With HSE06+D3(BJ), we obtain for a freestanding sheet of ScHf3Te8 (space group #12) (1 layer) (remark: doubtful) an electron work function of 5.65 eV.

With vdW-DF, we obtain for the (110) surface of MgLaCuZn (space group F-43m) (4.9 Å film) an electron work function of 2.25 eV.